Calculations on an extra Au atom in OSG (SiCOH) in which one quarter of the bridges are CH₂ (defect charge -1, energetically preferred site of each cell, arithmetic mean over cells) with r2SCAN meta-GGA (remark: this method missed its lab check; the glass is a bond-switching model) yield a distance from Au to its nearest atom of 1.60 Å.